formula	symmetry	case	method	remark	result
WY3O7	C2221	-	r2SCAN meta-GGA	the magnetic order is undecided	site magnetic moment (max.) 0.42 μ_B; μ_0M 0.08 T; energy change from FM to the most stable non-FM ordering 0.0 meV per magnetic atom
wolframite nickel tungstate	-	-	HSE06 hybrid DFT	with a line 95% as strong at 557 cm⁻¹	ν of the strongest IR band at the HSE06 level 749 cm^-1
SnAl2ZnP4	I-42m	temperature: 300, grain: 20, mass of: Al, mass: 114.8	Boltzmann equation in r2SCAN, with Al's mass set to 114.8	-	orientationally averaged lattice thermal conductivity κ_lat with boundary scattering in 20 nm grains and the mass of one element changed (r²SCAN-BTE, T = 300 K) 5.07 W/(m K)
ordered Sc0.5Al0.5N	Pna21	-	r2SCAN meta-GGA	-	net magnetization 0.0 Bohr magnetons per atom
Sr3BO3As	P63/mmc	-	r2SCAN's bands fitted to HSE06's (with spin-orbit coupling)	-	energy gap E_g of the band structure used, at the HSE06+SOC level 2.80 eV
FeB-type hafnium monoboride	-	-	r2SCAN meta-GGA	-	elastic shear modulus 175 GPa; modulus of elasticity in tension 407 GPa
LiMn2Al8	Cm	-	r2SCAN, with independent particles	-	imaginary part of the film's refractive index at 248 nm 3.24; Re(ñ) of the film at 248 nm 1.38
ThAsTe	P4/nmm	-	r2SCAN meta-GGA	-	K_0 78 GPa